Calculated properties

formula, symmetry, theory, volume [Å³/atom]
TiW2, Fmmm, r2SCAN, 16.0